Simulation summary

Formula & System & Functional & Remark & (+1/0) charge transition level above the VBM of amorphous InGaZn$_4$O$_7$ [eV] & Trap level (+1/0) below E$_C$ of a-InGaZn$_4$O$_7$ [eV] & (+1/0) charge transition level above the VBM of amorphous HfO$_2$ [eV] & Trap level (+1/0) below E$_C$ of a-HfO$_2$ [eV] \\
\hline
O vacancy near the amorphous HfO$_2$/amorphous InGaZn$_4$O$_7$ interface & 5.5 Å from interface 1 in a-InGaZn$_4$O$_7$, coordinated by 1 In and 3 Zn & DFT-HSE06 & one site in one model; a metastable level; the glass itself may hold the carrier; not converged with the cell's size; this method missed its lab check & 2.14 & 0.33 & 1.83 & 3.72 \\